First-principles data

[DFT (PBEsol)] Mo3Ni (Pm-3n), Ta substituting for Mo, 1 in 24: ΔE_sub = -0.2 eV
[r²SCAN+rVV10] Mo3S4 (R-3), substitutional Mn impurity at the Mo site, 1 in 12 (remark: doubtful: it includes the strain energy of another functional's geometry): ΔE_sub = 0.5 eV
[HSE06 hybrid DFT] Br2CaH (P-1), substitutional I impurity at the Br site (site 2 of 2), 1 in 16: ΔE_sub = 0.6 eV
[HSE06 hybrid DFT] Mg4S5Te3Zn4 (P3m1), substitutional Br impurity at the Te site (site 3 of 3), 1 in 9 (remark: doubtful: it includes the strain energy of another functional's geometry): ΔE_sub = 0.5 eV